- Cu₄Ba₂SrCaBi₄ [C2/m]: r2SCAN average distance from the Cu site to its 7 nearest neighbors 3.123 Å